{"compound": "Si4GeC3", "space_group": "P-43m", "system": "neutral Si-on-Ge antisite, 32-atom cell, from the pure elements", "method": "TPSS", "remark": "doubtful: it includes the strain energy of another functional's geometry", "defect formation enthalpy ΔH_f [eV]": -0.4}
{"compound": "Ga2AlAsSb2", "space_group": "P3m1", "method": "r2SCAN", "volume [A^3/atom]": 27}
{"compound": "ZrPtSb2Br2", "space_group": "Pm", "system": "sheet, 1 layer", "method": "rVV10", "remark": "doubtful: the cells may differ in a second way, such as a distortion that only some of them made, so their differences needn't come from the stated change", "electronic DOS in a window of about ±0.2 eV centered on the Fermi energy [states/eV per atom]": 0.576}
{"compound": "Ti2Mo2CN3", "space_group": "Imm2", "system": "(1 0 0) facet, film thickness 7.2 Å", "method": "r2SCAN", "work function Φ [eV]": 3.7}
{"compound": "intermetallic ThSc", "space_group": "P4/mmm", "method": "r2SCAN", "remark": "doubtful: the cell and its end members may not have kept one structure", "mixing energy relative to Th and Sc in the Fm-3m structure [meV per atom]": -10.32}
{"compound": "WMoS2Se2", "space_group": "Pm", "system": "two-dimensional crystal, 3-layer", "method": "vdW-DF", "remark": "doubtful", "ionisation energy [eV]": 5.8}
{"compound": "hexagonal WO3", "space_group": "P6/mmm", "system": "(11-20) facet, film thickness 4.9 Å", "method": "BLYP", "calculated energy gap [eV]": 0.0, "expt.": "WO3 (hexagonal, P6/mmm): optical gap 3.17 eV (nanostructure, hydrothermal nanosheet film grown with 20% ethanol, UV-Vis Tauc plot)"}
{"compound": "Si8C7Ge", "space_group": "Pm", "system": "As substituting for C (site 5 of 7), 7.14% As", "method": "PBE", "electronic DOS in a window of about ±0.4 eV centered on the Fermi energy [states/eV per atom]": 0.112}
{"compound": "GeCrTe3", "system": "two-dimensional crystal", "method": "PBEsol", "ionisation energy [eV]": 4.9}
{"compound": "Ge2Si", "space_group": "Imma", "system": "point defect As_Ge (next to 4 Ge), 1 in every 20 substituted", "method": "PBE", "remark": "doubtful: it includes the strain energy of another functional's geometry", "substitution energy E_sub [eV]": 0.5}
{"compound": "AlGaTeSe", "space_group": "P3m1", "method": "r2SCAN+D4", "remark": "doubtful", "conduction-band effective mass [m0]": 0.18}
{"compound": "ordered Cd0.5Zn0.5O", "space_group": "P3m1", "method": "B3LYP", "calculated largest gap near E_F [eV]": 1.801, "calculated HOMO-LUMO energy gap ΔE_HL [eV]": 1.801}